{"formula": "Fe-Co-Ni compound Fe4CoNi15", "sg": "P4/mmm", "case": "at 12 GPa", "xc": "HSE06 hybrid DFT", "computed E_gap [eV]": 0.0}